Computed values

| Formula | Symmetry | Method | Theoretical band gap with spin-orbit coupling [eV] |
|---|---|---|---|
| ThSb<sub>2</sub> | P4/nmm, tetragonal | r2SCAN+rVV10 | 0.00 |